{"formula": "Pt2SnSiS2", "sg": "P2_1", "xc": "LAK", "remark": "doubtful: it includes the strain energy of another functional's geometry", "mixing enthalpy with respect to Pca21 PtSiS and Pca21 PtSnS [meV atom⁻¹]": 43.98}